Within DFT (r2SCAN), AuO (C2/c) is found to have a phonon band centre of 305 cm-1, a Debye temperature from the first moment of the phonon density of states of 586 K, a largest frequency gap in the phonon band structure of 141 cm-1, a phonon zero-point energy E$_{ZP}$ of 56.8 meV atom⁻¹ and a mass-specific isochoric heat capacity at 298 K of 0.187 kJ/(kg K).
Ba1 F5 Y1 (C2/c) was studied in DFT (r2SCAN), where its mean vibrational wavenumber of the Ba sublattice equals 107 cm-1, its mean vibrational wavenumber of the Y sublattice equals 201 cm-1 and its mean vibrational wavenumber of the F sublattice equals 264 cm-1.
Ca1 Fe2 Si2 (I4/mmm) was studied in DFT (r2SCAN), where its mean vibrational wavenumber of the Ca sublattice equals 201 cm-1, its mean vibrational wavenumber of the Fe sublattice equals 202 cm-1 and its mean vibrational wavenumber of the Si sublattice equals 300 cm-1.
Within DFT (r2SCAN), Al1 Cr1 Se3 (Pnma) is found to have a mean vibrational wavenumber of the Al sublattice of 317 cm-1, a mean vibrational wavenumber of the Cr sublattice of 219 cm-1 and a mean vibrational wavenumber of the Se sublattice of 153 cm-1.
Within r2SCAN+U, CaFeSn2O6 (P42/nmc) is found to have a mean vibrational wavenumber of the Ca sublattice of 205 cm-1, a mean vibrational wavenumber of the Fe sublattice of 195 cm-1, a mean vibrational wavenumber of the Sn sublattice of 214 cm-1 and a mean vibrational wavenumber of the O sublattice of 429 cm-1.
TaO (Pm-3m) was studied in DFT (r2SCAN), where its mean vibrational wavenumber of the Ta sublattice equals 145 cm-1 and its mean vibrational wavenumber of the O sublattice equals 469 cm-1.
Within DFT (r2SCAN), Mn2Co3Ga (P-3m1) is found to have a mean vibrational wavenumber of the Mn sublattice of 235 cm-1, a mean vibrational wavenumber of the Co sublattice of 217 cm-1 and a mean vibrational wavenumber of the Ga sublattice of 192 cm-1.
Within DFT (r2SCAN), CaH4C4O6 (C2221) is found to have a mean vibrational wavenumber of the Ca sublattice of 209 cm-1, a mean vibrational wavenumber of the H sublattice of 1713 cm-1, a mean vibrational wavenumber of the C sublattice of 937 cm-1 and a mean vibrational wavenumber of the O sublattice of 504 cm-1.
Within DFT (r2SCAN), Li2SnF6 (P42/mnm) is found to have a mean vibrational wavenumber of the Li sublattice of 337 cm-1, a mean vibrational wavenumber of the Sn sublattice of 217 cm-1 and a mean vibrational wavenumber of the F sublattice of 306 cm-1.
double perovskite Ba$_2$ScTaO$_6$ was studied in DFT (r2SCAN), where its mean vibrational wavenumber of the Ba sublattice equals 107 cm-1, its mean vibrational wavenumber of the Sc sublattice equals 284 cm-1, its mean vibrational wavenumber of the Ta sublattice equals 181 cm-1 and its mean vibrational wavenumber of the O sublattice equals 388 cm-1.
Within r2SCAN+U, Fe1 Ni2 O6 Rh1 (R3) is found to have a mean vibrational wavenumber of the Ni sublattice of 245 cm-1, a mean vibrational wavenumber of the Fe sublattice of 232 cm-1, a mean vibrational wavenumber of the Rh sublattice of 260 cm-1 and a mean vibrational wavenumber of the O sublattice of 439 cm-1.
Ag2 S1 Sn1 Te3 Zn1 (Cm) was studied in r2SCAN+rVV10, where its phonon band centre equals 123 cm-1, its Debye temperature from the first moment of the phonon density of states equals 235 K, its largest frequency gap in the phonon band structure equals 45 cm-1, its phonon zero-point energy E$_{ZP}$ equals 22.8 meV atom⁻¹ and its mass-specific isochoric heat capacity at 298 K equals 0.236 kJ/(kg K).
Ba4 Ir3 Nb1 O12 (R-3m) was studied in DFT (r2SCAN), where its phonon band centre equals 313 cm-1, its Debye temperature from the first moment of the phonon density of states equals 601 K, its largest frequency gap in the phonon band structure equals 74 cm-1, its phonon zero-point energy E$_{ZP}$ equals 58.2 meV atom⁻¹ and its mass-specific isochoric heat capacity at 298 K equals 0.283 kJ/(kg K).
Within r2SCAN+rVV10, S3 Se1 Sn2 (Cm) is found to have a mean vibrational wavenumber of the Sn sublattice of 137 cm-1, a mean vibrational wavenumber of the Se sublattice of 151 cm-1 and a mean vibrational wavenumber of the S sublattice of 243 cm-1.
SrMnP$_2$O$_7$ (strontium manganese diphosphate) (P2$_1$/c) was studied in r2SCAN+U, where its mean vibrational wavenumber of the Sr sublattice equals 130 cm-1, its mean vibrational wavenumber of the Mn sublattice equals 191 cm-1, its mean vibrational wavenumber of the P sublattice equals 642 cm-1 and its mean vibrational wavenumber of the O sublattice equals 509 cm-1.
Within r2SCAN+rVV10, Hg3AsSe4Br (P63mc) is found to have a mean vibrational wavenumber of the Hg sublattice of 61 cm-1, a mean vibrational wavenumber of the As sublattice of 167 cm-1, a mean vibrational wavenumber of the Se sublattice of 148 cm-1 and a mean vibrational wavenumber of the Br sublattice of 75 cm-1.
Within DFT (r2SCAN), B6 Co20 Mn3 (Fm-3m) is found to have a mean vibrational wavenumber of the Mn sublattice of 201 cm-1, a mean vibrational wavenumber of the Co sublattice of 221 cm-1 and a mean vibrational wavenumber of the B sublattice of 492 cm-1.
WMoO4 (Cmmm) was studied in r2SCAN+U, where its mean vibrational wavenumber of the W sublattice equals 181 cm-1, its mean vibrational wavenumber of the Mo sublattice equals 237 cm-1 and its mean vibrational wavenumber of the O sublattice equals 470 cm-1.
NZP-type CsZP was studied in DFT (r2SCAN), where its mean vibrational wavenumber of the Cs sublattice equals 66 cm-1, its mean vibrational wavenumber of the Zr sublattice equals 233 cm-1, its mean vibrational wavenumber of the P sublattice equals 653 cm-1 and its mean vibrational wavenumber of the O sublattice equals 497 cm-1.
Within DFT (r2SCAN), O9 P3 Ru1 (P-1) is found to have a mean vibrational wavenumber of the Ru sublattice of 243 cm-1, a mean vibrational wavenumber of the P sublattice of 636 cm-1 and a mean vibrational wavenumber of the O sublattice of 544 cm-1.
Within DFT (r2SCAN), Ca2 P2 S6 (P2$_1$/c) is found to have a mean vibrational wavenumber of the Ca sublattice of 144 cm-1, a mean vibrational wavenumber of the P sublattice of 421 cm-1 and a mean vibrational wavenumber of the S sublattice of 240 cm-1.
InV(PO4)2 (C2/m) was studied in r2SCAN+U, where its mean vibrational wavenumber of the In sublattice equals 161 cm-1, its mean vibrational wavenumber of the V sublattice equals 298 cm-1, its mean vibrational wavenumber of the P sublattice equals 642 cm-1 and its mean vibrational wavenumber of the O sublattice equals 525 cm-1.
Within DFT (r2SCAN), PdSn (Pnma) is found to have a mean vibrational wavenumber of the Pd sublattice of 121 cm-1 and a mean vibrational wavenumber of the Sn sublattice of 125 cm-1.
Within r2SCAN+rVV10, Al4 As1 Sb3 (P-43m) is found to have a mean vibrational wavenumber of the Al sublattice of 283 cm-1, a mean vibrational wavenumber of the Sb sublattice of 123 cm-1 and a mean vibrational wavenumber of the As sublattice of 163 cm-1.
Within DFT (r2SCAN), Cu1 Mg2 (Fddd) is found to have a mean vibrational wavenumber of the Mg sublattice of 209 cm-1 and a mean vibrational wavenumber of the Cu sublattice of 135 cm-1.
F6 Pd1 Sn1 (P-31c) was studied in DFT (r2SCAN), where its mean vibrational wavenumber of the Pd sublattice equals 159 cm-1, its mean vibrational wavenumber of the Sn sublattice equals 217 cm-1 and its mean vibrational wavenumber of the F sublattice equals 304 cm-1.
OsOCl2 (Immm) was studied in r2SCAN+rVV10, where its mean vibrational wavenumber of the Os sublattice equals 164 cm-1, its mean vibrational wavenumber of the O sublattice equals 540 cm-1 and its mean vibrational wavenumber of the Cl sublattice equals 235 cm-1.
Na1 Se2 Tb1 (R-3m) was studied in r2SCAN+rVV10, where its mean vibrational wavenumber of the Na sublattice equals 148 cm-1, its mean vibrational wavenumber of the Tb sublattice equals 105 cm-1 and its mean vibrational wavenumber of the Se sublattice equals 137 cm-1.
Ba1 Fe5 O15 Sr4 (P4/mmm) was studied in r2SCAN+U, where its mean vibrational wavenumber of the Ba sublattice equals 130 cm-1, its mean vibrational wavenumber of the Sr sublattice equals 133 cm-1, its mean vibrational wavenumber of the Fe sublattice equals 273 cm-1 and its mean vibrational wavenumber of the O sublattice equals 325 cm-1.
Within r2SCAN+rVV10, C4H12Cl2FeO4 (P21/c) is found to have a mean vibrational wavenumber of the Fe sublattice of 181 cm-1, a mean vibrational wavenumber of the H sublattice of 1690 cm-1, a mean vibrational wavenumber of the C sublattice of 833 cm-1, a mean vibrational wavenumber of the O sublattice of 476 cm-1 and a mean vibrational wavenumber of the Cl sublattice of 149 cm-1.
Within DFT (r2SCAN), Sr$_2$GeO$_4$ (strontium orthogermanate) (I4/mmm) is found to have a mean vibrational wavenumber of the Sr sublattice of 153 cm-1, a mean vibrational wavenumber of the Ge sublattice of 276 cm-1 and a mean vibrational wavenumber of the O sublattice of 405 cm-1.
BaPdS2 (Cmcm) was studied in r2SCAN+rVV10, where its mean vibrational wavenumber of the Ba sublattice equals 78 cm-1, its mean vibrational wavenumber of the Pd sublattice equals 147 cm-1 and its mean vibrational wavenumber of the S sublattice equals 231 cm-1.